{"compound": "W4NbCN4", "space_group": "P3m1", "system": "O_N (site 2 of 4), 1/16 substitution", "method": "DFT-LDA", "remark": "doubtful: it includes the strain energy of another functional's geometry", "substitution energy [eV]": -0.2}
{"compound": "Pd3Te4", "space_group": "I41/amd", "system": "Cu_Pd (4-fold site), 1/12 substitution", "method": "AM05", "remark": "doubtful: it includes the strain energy of another functional's geometry", "substitution energy [eV]": 0.6}
{"compound": "NiMg5", "space_group": "P-62m", "system": "Ca_Mg (next to 10 Mg and 2 Ni), 1/30 substitution", "method": "PET-OMat-S (machine-learned potential)", "substitution energy [eV]": 0.5}
{"compound": "Rh2Mn3Se8", "space_group": "C2/m", "system": "Ir_Rh, 1/4 substitution", "method": "r2SCAN+rVV10", "remark": "not the ground state; doubtful: it includes the strain energy of another functional's geometry", "substitution energy [eV]": 0.6}
{"compound": "ZnGeSn2O6", "space_group": "R3", "system": "In_Ge, 1/4 substitution", "method": "r2SCAN meta-GGA", "remark": "doubtful", "substitution energy [eV]": -2.0}
{"compound": "calcium indium oxide (CaIn2O4)", "space_group": "Cmcm", "system": "N_O (next to 2 Ca and 3 In), 1/16 substitution", "method": "r2SCAN+D3(BJ)-ATM", "remark": "doubtful: it includes the strain energy of another functional's geometry", "substitution energy [eV]": 5.1}
{"compound": "Cd2GeSiP4", "space_group": "I-4", "system": "S_P, 1/20 substitution", "method": "r2SCAN+D3(BJ)", "remark": "doubtful: it includes the strain energy of another functional's geometry", "substitution energy [eV]": 0.2}
{"compound": "CrNaSe2", "space_group": "P-3m1", "system": "Ni_Cr, 1/9 substitution", "method": "WC", "remark": "doubtful: it includes the strain energy of another functional's geometry", "substitution energy [eV]": 1.4}
{"compound": "NbCo4Al", "space_group": "F-43m", "system": "Zn substituting for Al, 1 in 4", "method": "MS0", "remark": "doubtful: it includes the strain energy of another functional's geometry", "substitution energy [eV]": 0.8}
{"compound": "CuNaCsP", "space_group": "P21/m", "system": "Sn_P, 1/8 substitution", "method": "r2SCAN meta-GGA", "substitution energy [eV]": 1.8}
{"compound": "La4NS3Cl3", "space_group": "P63mc", "system": "As_N, 1/4 substitution", "method": "PET-OMat-S (machine-learned potential)", "substitution energy [eV]": 3.5}
{"compound": "Cu4Y3Si4", "space_group": "C2/m", "system": "Li_Cu, 1/12 substitution", "method": "r2SCAN meta-GGA", "substitution energy [eV]": 0.1}